HSE run on TiCr5 (C2/m), -0.8% equibiaxial strain in (010) finished: calculated band gap = 0.00 eV